First-principles data

PET-MAD-S 1.6 (machine-learned potential) predicts that CaMg2CdTe3Se (space group Immm) has a θ$_{D}$^el of 259.1 K.
PET-OMat-S (machine-learned potential) predicts that Hf$_{3}$ZrMn$_{2}$GaSb$_{2}$ (space group Amm2) (remark: not the ground state) has a θ$_{D}$^el of 204.4 K.
DFT-PBEsol predicts that Y$_{2}$Pt$_{6}$Si (space group C2/m) has a θ$_{D}$^el of 267.0 K.
DFT-PBEsol predicts that Sc$_{2}$RhGeSi (space group C2/m) has a θ$_{D}$^el of 458.6 K.
PET-MAD-S 1.6 (machine-learned potential) predicts that Li$_{2}$CuAs (space group Cmcm) has a θ$_{D}$^el of 345.4 K.
PET-OMAD-S (machine-learned potential) gives BaSrAgB$_{2}$S$_{6}$ (space group Cm) a θ$_{D}$^el of 217.4 K.
MACE-MPA-0+D3(BJ) (machine-learned potential) predicts that RbTl$_{2}$Tb$_{3}$S$_{6}$ (space group C2/m) has a θ$_{D}$^el of 232.2 K.
DFT-PBEsol predicts that Cr2RhN (space group R3m) has a θ$_{D}$^el of 626.1 K.